DFT results

monoclinic V₂Cu₃Au (Pm) by DFT (PBEsol) → mean separation ⟨d⟩ between gold and its 10 closest neighbors 2.648 angstrom, mean separation ⟨d⟩ between copper and its 10 closest neighbors 2.609 angstrom